r2SCAN+rVV10 run on (Al, Nb):HfO2, antipolar orthorhombic Pbca, Al/(all cations) = 6.25%, Nb/(all cations) = 6.25%, clamped to the polar phase's (001) plane at +2% biaxial strain, in its own lowest orientation, one quasi-random Hf28Al2Nb2O64 cell finished: cell volume normalised by the number of cation sites = 33.08 Å³, (σxx + σyy)/2 with z along the plane normal, tensile positive = 8.0 GPa
HSE06 run on A-type La2O3, N-for-O substitution adjacent to a Sr-for-La substitution (N_O–Sr_La), charge +3, spin 1/2, on the O site with 4 La at a mean 2.39 Å, about C1 symmetry, nucleus: O with 1 N at 1.35 Å, 1 Sr at 2.45 Å and 3 La at 2.52 to 3.26 Å, 1.35 Å from the atom with the most spin, mean of 2 alike finished: ¹⁷O A-tensor eigenvalue of smallest magnitude = 11.2 MHz, ¹⁷O A-tensor eigenvalue of intermediate magnitude = 14.0 MHz, largest-magnitude principal value of the ¹⁷O hyperfine tensor = -90.2 MHz, core-polarization contribution to the ¹⁷O isotropic hyperfine coupling constant = 26.8 MHz
HSE06 on r2SCAN geometries run on a-In-Ga-O (cation ratio In:Ga = 1:1), In atom (bonded to 6 O; 3.90 Å from the defect) at interstitial H (charge -1; as H on metal; nearest metals In at 1.7 Å, Ga at 2.7 Å, In at 2.8 Å, Ga at 2.8 Å and Ga at 3.4 Å) (remark: such values missed their lab check, which had only other elements; a learned potential made the glass; usually not the lowest form at this charge) finished: C_Q(¹¹⁵In) = 143 MHz
binary-encounter-Bethe (BEB) theory on G0W0 levels//ωB97X-D3(BJ) run on gaseous GaMe2(OiPr), name: isopropoxodimethylgallium (remark: not checked against measurements) finished: total cross section for ionization by electron impact at 10 eV = 0.0329 Å², total cross section for ionization by electron impact at 12 eV = 0.598 Å², total cross section for ionization by electron impact at 15 eV = 2.43 Å², total cross section for ionization by electron impact at 20 eV = 7.00 Å², total cross section for ionization by electron impact at 30 eV = 13.5 Å², total cross section for ionization by electron impact at 50 eV = 18.9 Å²
DD-PBE0 on HSE06 geometries run on rutile GeO2, N-for-O substitution adjacent to an O vacancy (N_O–V_O), charge 0, spin 1/2, about C2v symmetry, nucleus: Ge with 5 O at 1.83 to 1.87 Å, with the most spin (remark: this charge is never the stable one; the isotropic part lacks core polarization) finished: isotropic ⁷³Ge hyperfine constant = -148 MHz, ⁷³Ge dipolar hyperfine constant T (A∥ = a_iso + 2T) = -5.18 MHz
ωB97M-V/SMD//B3LYP-D4 run on the aqueous cleavage of the In-O bond of In(OH)2(H2O)-OIn(OH)2(H2O) (a cluster model of In2O3) by NH2OH (by its O), 3 further explicit waters, etchant at 1 mol/L, a path on which the metal first binds the new group (remark: this method missed its lab check; the metal has fewer neighbors than in many solids, so may react far more easily than its film; the metal may hold too few waters; ωB97M-V's barriers on metals are below measured ones; forms with a further bridge, which can be much lower, were left out) finished: Gibbs free energy barrier at 25 °C (largest rise from the reactants or any preceding minimum) = 43.2 kJ mol⁻¹, base-10 logarithm of the per-bond Eyring rate in s⁻¹ at 25 °C and an etchant concentration of 1 mol L⁻¹ = 5.2
rev-vdW-DF2 run on CH3CH2I(ads) → CH2CH2I(ads) + H(ads) on Ru(0001) with 1.3 nm⁻² of preadsorbed hexafluoroacetylacetonate, 1.59 nm² cell, hfac: hexafluoroacetylacetonate (remark: this method missed its lab check on clean surfaces' barriers; a reactant or product has no intact minimum; further bonds break past the saddle) finished: forward activation barrier from the adsorbed reactant = 0.23 eV
r2SCAN ΔSCF on HSE06 geometries run on (001)Si/Si4O5N2 structure, Si atom (bonded to 1 H at 1.50 Å and 3 Si at 2.36 to 2.43 Å; bonded to the added H; 0.8 Å into the Si from the interface) at an O vacancy with added H (charge +1; 0.1 Å into the Si from the interface) in a stack (remark: atoms' shifts narrowly missed their lab check; one small model of the interface; the frozen core made Si's shifts 12% too large in test molecules) finished: defect-induced shift in the Si 2p binding energy of the same atom = -0.32 eV